DFT results

Q: What does GGA-PBE give for cubic rhenium trioxide (remark: without LO-TO splitting)?
A: The highest zone-center phonon is 702 cm-1.

Q: What does PET-MAD-S 1.6 (machine-learned potential) give for half-Heusler yttrium palladium bismuthide (+2% uniaxial strain parallel to [110]) (remark: without LO-TO splitting)?
A: The highest zone-center phonon is 156 cm-1.